First-principles data

DFT-r2SCAN gives interstitial H ($\mathrm{H_{i}}$) in zincblende indium(III) phosphide (net spin 1 μB at charge 0 and 0 μB at charge -1, in a metastable form at charge 0) (remark: one charge is never the lowest (negative U); such energies were too low in their lab check) a vertical emission energy for radiative electron capture at charge state 0 of 0.08 eV and a vertical hole photoionization energy of the defect in charge state 0 of 0.95 eV.
harmonic transition-state theory on rev-vdW-DF2 predicts that the reaction CH* → C* + H* on Si/Ti-terminated C54-TiSi2(131) (axes a < b < c) (remark: this method missed its lab check on barriers; the surface itself rearranges) has a log10 of the reverse rate coefficient in s⁻¹ per surface site at 300 °C, for unit coverages of the reacting species of 6.1.
r²SCAN+rVV10 gives monoclinic (P21/c) Hf$_{0.5}$Zr$_{0.5}$O$_2$ where Gd occupies 6.25% of the cation sites and F occupies 3.12% of the anion sites (stress-free, one quasi-random Hf15Zr15Gd2O62F2 cell) an effective coordination number (ECN) of Gd of 6.8, a mean Gd bond length of 2.275 angstrom, an effective coordination number (ECN) of Hf of 6.7, a mean Hf bond length of 2.129 angstrom, an effective coordination number (ECN) of Zr of 6.7 and a mean Zr bond length of 2.142 angstrom.
one-shot HSE06 on r²SCAN+rVV10 orbitals and geometries predicts that a free-standing (0001) film of 6 cation layers cut from layered hexagonal (P63/mmc) GaN (indexed on a 3.3 × 3.3 × 4.7 Å cell, bare) (remark: not checked against measurements; the k-mesh can miss a band edge) has an ionization energy averaged over both surfaces of 5.83 eV, an E$_{vac}$ − E$_{CBM}$ averaged over both faces of 2.93 eV and a calculated band gap (counting any surface states) of 2.89 eV.
PBEsol on rescaled r²SCAN geometries gives a free-standing 0.95 nm diameter [100] nanowire of IrSi in Pnma (28 atoms per repeat, as Ir14Si14, 300 K, current along the wire) (remark: not checked against measurements) a ballistic Landauer conductance of 2.20 G₀, a ballistic Landauer conductance per cross-sectional area G/A of 0.240 ×10¹⁵ S/m², a conductance per unit cross section relative to bulk in the ballistic limit of 1.20 and a ratio of electrical conductivity to that of the bulk for a common constant relaxation time of 0.901.
r²SCAN on r²SCAN+rVV10 geometries gives a freestanding (010)-oriented Hf$_{0.5}$Zr$_{0.5}$O$_2$ thin film 6 cation layers thick, cut from the ferroelectric orthorhombic Pca2_1 phase (polar axis c, Hf and Zr in alternate planes, with 1 HCl taken up on each face per 27 Å² cell) (remark: not checked against measurements) a surface energy γ (mean of both faces, relative to the crystal and free HCl at 0 K) of 0.74 J/m^2, an E$_{form}$ from bulk monoclinic P21/c and free molecular HCl at 0 K of 258.9 meV per cation, an energy of the parent bulk crystal relative to the bulk monoclinic (P21/c) phase of 54.6 meV per cation and an energy of adsorption on the initially bare film, per HCl (negative when energetically favoured) of -2.026 eV.
optB88-vdW//r²SCAN+rVV10 gives ZrCl4 adsorbed on bare TiN(100) (1.16 nm² cell) (remark: not checked against measurements) a ΔE$_{ads}$ for the molecularly adsorbed state (negative = stable) of -3.54 eV.
r²SCAN+rVV10//rev-vdW-DF2 gives the reaction Nb(CH3)3Cl2(g) + 6 SiH3Cl(g) → NbSi2(s) + 3 SiH2Cl2(g) + SiCl2(g) + 9/2 H2(g) + 3 CH4(g) (remark: this method missed its lab check, putting depositions too far uphill) a ΔE$_{el}$ for the reaction of -3.34 eV, a reaction Gibbs energy at 200 °C with all gaseous species at partial pressures of 1 bar of -5.42 eV, a reaction Gibbs energy at 300 °C with all gaseous species at partial pressures of 1 bar of -5.85 eV and a reaction Gibbs energy at 400 °C with all gaseous species at partial pressures of 1 bar of -6.28 eV.
RPBE predicts that Cl solute at the Σ9(221)[1-10] STGB in bcc Mo (one solute atom per 0.89 nm²) (remark: only its sign in r2SCAN was checked against measurements) has a Rice-Wang ΔW$_{sep}$ per solute, no solute migration to a better surface site after cleavage (< 0 embrittling) of -4.03 eV.
ωB97X-D3(BJ) predicts that the product complex of the gas-phase ligand exchange Cu(acac)2 + AlCl3 → Cu(acac)Cl + Al(acac)Cl2 (doublet; acac: acetylacetonate) has a d(Cu–O) for the bond broken by the reaction of 4.04 angstrom, a Mayer bond order of the Cu–O bond broken in the reaction of 0.00, a d(Al–Cl) for the bond broken by the reaction of 5.00 angstrom, a Mayer bond order of the Al–Cl bond broken in the reaction of 0.00, a Cu–Cl distance (bond formed in the reaction) of 2.16 angstrom and a bond order (Mayer) of the Cu–Cl bond formed on going from reactants to products of 0.99.
DFT-HSE06 gives wurtzite-structure Ga$_{0.75}$Sc$_{0.25}$N with 12.5% of its cation sites occupied by Y (stress-free, one quasi-random Ga30Sc12Y6N48 cell) (remark: this method missed its lab check) a calculated band gap (counting any defect levels) of 3.41 eV.
LAK on r²SCAN geometries predicts that an O vacancy (charge +1; the missing O was bonded to 2 Ga; nearest metals Ga at 1.9 Å, Ga at 2.9 Å, Ga at 3.1 Å, Ga at 3.4 Å and Ga at 3.5 Å) in amorphous-phase Ga$_2$O$_3$ (remark: not checked against measurements; a learned potential made the glass; this form is never the stable one in HSE06) has an RMS field spread σ$_B$ of the whole In, Ga and H EPR hyperfine pattern about its center of gravity of 194.9 mT, a standard deviation of the full EPR spectrum due to In, Ga and H hyperfine splittings excluding the largest-contributing nucleus of 1.9 mT and a participation ratio (PR) of the spin density as a fraction of a roughly 180-atom cell of 0.016.
r²SCAN on r²SCAN+rVV10 geometries predicts that a free-standing (100) film of 8 cation layers cut from tetragonal (P42/nmc) HfO2 (indexed on a 3.6 × 3.6 × 5.2 Å cell, bare) (remark: not checked against measurements) has an energy of the parent bulk crystal relative to the bulk monoclinic (P21/c) phase of 147.5 meV per cation.
RPBE + defect scattering theory predicts that off-center C on Ta's site in Ta2Si in I4/mcm (remark: not checked against measurements; spin-orbit coupling would change it) has a Δρ$_0$,avg/c in the dilute limit of 65.6 μΩ cm per at.%.
scalar-relativistic LDA gives a neutral Hf atom interacting with a neutral Pb atom in vacuum (lowest electronic state found, head-on collision, by centre-of-mass energy) (remark: not checked against measurements; lacks spin-orbit coupling, which matters here) a distance of closest approach r$_0$ at E = 1 eV of 2.032 angstrom, a distance of closest approach r$_0$ at E = 3 eV of 1.952 angstrom, a distance of closest approach r$_0$ at E = 10 eV of 1.784 angstrom, a distance of closest approach r$_0$ at E = 30 eV of 1.561 angstrom and a distance of closest approach r$_0$ at E = 100 eV of 1.278 angstrom.
DD-r²SCAN gives the Te–vacancy pair (TeSi–VSi) in c-elemental silicon (net spin 1 μB at charge -1 and 0 μB at charge -2) (remark: it has rearranged away from the named sites; one vibration describes it poorly; such values missed their lab check) a Huang–Rhys factor for lattice relaxation after the charge-state change -2 → -1, evaluated in charge state -1 of 34, a ħΩ (charge -1, -1/-2 configuration coordinate) of 8 meV, a Huang–Rhys factor for lattice relaxation after the charge-state change -1 → -2, evaluated in charge state -2 of 46, a ħΩ (charge -2, -1/-2 configuration coordinate) of 7 meV and an emission bandwidth at 0 K for hole capture by a center of charge -2 of 0.03 eV.